Simulation summary

r2SCAN+D3(BJ)-ATM run on NaLiGeF6 (space group P312) finished: theoretical energy band gap = 7.40 eV
r2SCAN+SOC run on Sc2PdAg (space group P4/mmm, #123) finished: E_f = -0.60 eV/atom
HSE06 run on TaGa2Al3 (space group P-4m2, #115) finished: atomic volume = 16.9 A^3/atom
PBEsol run on SrThBr6 (space group R-3, #148), -2% biaxial strain in the (0001) plane finished: theoretical minimum direct band gap = 4.052 eV
HSE06 run on cubic pyrochlore calcium pyrotantalate, -4.5% uniaxial strain along [111] finished: theoretical minimum direct band gap = 3.680 eV, strain energy per atom = 24.73 meV atom⁻¹, tension-positive uniaxial stress = -13.51 GPa
r2SCAN run on CdScAu2Si2 (space group P-6m2) finished: min. optical phonon freq. at Γ (imag. as negative) = 77.83 cm⁻¹
LDA run on BaSrMgAs2 (space group Cm) finished: energy relative to the composition-weighted average of Ba2MgAs2 and Sr2MgAs2 in their Cmc21 forms = 8.034 meV atom⁻¹
PBEsol run on SrAu2In (space group R-3m) finished: K0 = 52 GPa
SevenNet-0 (machine-learned potential) run on TiMoNi2Zn2 (space group P-3m1, #164) finished: K0 = 168 GPa
optPBE-vdW run on Cd2SnS2Se (space group P3m1, #156) finished: K0 = 61 GPa
vdW-DF-C09 run on LaMg4Ge3 (space group P4/mmm, #123) finished: DOS near EF (about ±0.2 eV) = 0.359 states/eV per atom
r2SCAN+D3(BJ) run on ordered NbOI0.5Br1.5 (space group P1, #1) finished: density ρ = 5.049 g cm⁻³, mean nearest-neighbour (NN) spacing = 2.252 Å, lattice parameter a = 3.882 Å, unit-cell edge length b = 7.173 Å, cell length c = 7.378 Å, average distance between Br and its 2 nearest neighbours = 2.626 Å